Formula	Space group	Case	Method	Remark	Result	experiment
infinite-layer SrCuO2	P4/mmm	-1.6% biaxial strain in the (001) plane	LAK	-	density of states within about 0.2 eV of the Fermi energy 0.165 states/eV per atom; mean Fermi velocity ⟨v$_{F}$⟩ 7.120 10⁵ m/s	-
tetragonal magnesium mercury zinc telluride (MgHgZn$_{2}$Te$_{4}$)	No. 82	-	mTASK	-	hole effective mass (harmonic mean over directions) 0.284 m_0	-
ZnPb2I6	C2/m	-	MS0	-	hole effective mass (harmonic mean over directions) 0.781 m_0	-
GaAlSb2	P21/m	-	r2SCANh	-	calculated smallest valence-to-conduction band gap at the same k-point 0.860 eV	-
tetragonal Ti-Ru-Zn compound Ti$_{3}$RuZn$_{4}$	No. 123	-	HSEsol	-	calculated band gap 0.00 eV	-
triclinic barium platinum selenide (BaPtSe$_{6}$)	No. 2	-	DFT-r2SCAN	-	hole effective mass (harmonic mean over directions) 0.799 m_0	-
YNiHgGe2	I-4m2	-	DFT (LDA)	-	density of states within about 0.2 eV of the Fermi energy 0.246 states/eV per atom	-
trigonal strontium zinc fluoride (SrZn$_{2}$F$_{6}$)	No. 162	uniaxial [1-100] strain of +1%	DFT-r2SCAN	-	mean atomic volume 14.2 Å3/atom	-
orthorhombic tantalum tungsten molybdenum carbide (Ta$_{2}$WMoC$_{4}$)	No. 38	-	PBEsol+DMFT	-	max. long-lived d moment (PM state) 0.075 μB; maximum short-time (τ = 0) d-shell moment 1.705 μB; ratio of the quasiparticle effective mass to the band mass 1.015	-
trigonal beryllium cadmium mercury telluride (BeCd$_{2}$Hg$_{3}$Te$_{6}$)	No. 156	-	DFT-r2SCAN	-	electron band mass 0.04 m_0	-
tetragonal Ba-Ca-Al-Au compound BaCaAlAu$_{2}$	No. 119	-	LDA+SOC	doubtful: it includes the strain energy of another functional's geometry	heat of formation -0.60 eV per atom	-
FeB-type SiZr	-	-	LAK	doubtful: it includes the strain energy of another functional's geometry	energy relative to the Cmcm phase -1.63 meV atom⁻¹	-
tetragonal CGa$_{4}$O$_{4}$	No. 82	-	DFT-PBEsol	-	mean atomic volume 13.0 Å3/atom	-
TaNi	P4/nmm	-0.75% biaxial strain in the (001) plane	DFT-HSE06	-	lowest ω$_{opt}$(Γ) (< 0 if imaginary) 146.1 1/cm	-
tetragonal Be$_{2}$SSe	No. 115	-	DFT-HSE06	-	calculated band gap 3.40 eV	-
cubic bismuth tin oxide (Bi$_{12}$SnO$_{20}$)	No. 197	under uniaxial strain of -3.6% in the [111] direction, other dimensions fixed	DFT-r2SCAN	-	lowest ω$_{opt}$(Γ) (< 0 if imaginary) 48.37 1/cm	-
monoclinic CdMg$_{3}$S$_{2}$Te$_{2}$	No. 6	-	DFT-r2SCAN	-	static dielectric constant κ 7.9	-
tetragonal BPSi$_{2}$	No. 122	at a pressure of 8 GPa	AM05	-	mean atomic volume 14.2 Å3/atom	-
monoclinic Mg$_{2}$S$_{3}$Se$_{2}$Zn$_{3}$	No. 8	-	DFT-r2SCAN	-	mean atomic volume 22.0 Å3/atom	-
monoclinic H$_{2}$Na$_{2}$SSe	No. 6	-	rSCAN	-	calculated smallest valence-to-conduction band gap at the same k-point 3.473 eV	-
chalcopyrite CdP$_{2}$Si	-	-	WC	-	calculated band gap 1.26 eV	band gap 2.3 eV (chalcopyrite)
monoclinic cesium potassium palladium oxide (CsKPdO$_{2}$)	No. 12	-	DFT-PBEsol	-	elastic-constant Debye temperature T$_{D}$ 235.3 K	-
orthorhombic ClF$_{3}$PdRb$_{2}$	No. 38	-	TASK	doubtful	electron band mass 3.48 m_0	-
monoclinic Al$_{4}$As$_{3}$Ga$_{2}$N$_{3}$	No. 8	uniaxial [100] strain of +1.6%	DFT-PBEsol	without LO-TO splitting	ω$_{max}$(Γ) 672 1/cm	-
rhombohedral lithium cadmium zinc arsenide (Li$_{2}$CdZnAs$_{2}$)	No. 160	-	DFT-r2SCAN	-	isotropic average of the lattice thermal conductivity tensor at 300 K 3.569 W/(m K); phonon thermal conductivity perpendicular to the c-axis at 300 K 3.750 W/(m K); lattice thermal conductivity parallel to c (300 K) 3.206 W/(m K); κ$_{l}$,avg (300 K, no isotope scattering) 3.630 W/(m K)	-
AgPbAlTe3	Cm	-	TM	-	hole effective mass (harmonic mean over directions) 0.545 m_0	-
triclinic GaPSSe$_{3}$	No. 1	-	DFT-PBEsol	-	electron band mass 0.65 m_0	-
cubic aluminum niobium oxide (AlNbO$_{4}$)	No. 216	-	PET-OMAD-S (machine-learned potential)	-	lowest ω$_{opt}$(Γ) (< 0 if imaginary) 39.18 1/cm	-
tetragonal Fe-Ru-Al compound Fe$_{2}$RuAl$_{3}$	No. 123	-	PBEsol+SOC	-	density of states within about 0.2 eV of the Fermi energy 0.955 states/eV per atom; maximum site-projected spin moment 0.769 μB; maximum magnitude of the site-projected orbital moment 0.044 μB	-
tetragonal Cs-Rb-Zn-Bi compound CsRbZn$_{2}$Bi$_{2}$	No. 99	-	DFT-HSE06	-	density of states within about 0.2 eV of the Fermi energy 0.123 states/eV per atom	-
hexagonal AlC$_{2}$PV$_{4}$	No. 187	-	PET-OMAD-S (machine-learned potential)	-	shear modulus (VRH average) 120.0 GPa; Hill-averaged Young's modulus 296.8 GPa; single-crystal elastic constant C11 315.0 GPa; single-crystal elastic constant C12 85.52 GPa; single-crystal elastic constant C13 146.0 GPa; single-crystal elastic constant C33 312.0 GPa	-
Sc4RhPd3	P4/mmm	-	DFT-PBEsol	-	incompressibility 130 GPa	-